First-principles data

Q: What does r2SCAN on HSE06 geometries give for a defect pair of a tantalum dopant on a zirconium site and a lanthanum dopant on a zirconium site (Ta_Zr–La_Zr) in monoclinic zirconium oxide (P21/c, #14) (charge +1, spin 1/2, about C1 symmetry, nucleus: Zr with 7 O at 2.01 to 2.71 Å, 2.71 Å from the atom with the most spin) (remark: not checked against measurements; a lower, rearranged state exists; the sign means little, as η is near 1)?
A: The quadrupole coupling eQVzz/h of ⁹¹Zr is -26.4 MHz.